solid AlCe(OtBu)7, molecular crystal, space group R3, 1 formula unit per primitive cell
functional: rev-vdW-DF2
remark: this method missed its lab check on differences between like compounds; probably too high, as the crystal has no thermal expansion or disorder
sublimation entropy at 298 K and 1 bar: 256 J/(mol K)